Calculated properties

Formula; Space group; Theory; Remark; Heat of formation [eV atom⁻¹]
RuNiCuAl₂; I4mm; LAK; doubtful: it includes the strain energy of another functional's geometry; -0.49
CsKRb2Mg4P4; I4mm; PET-OMat-S (machine-learned potential); -; -0.63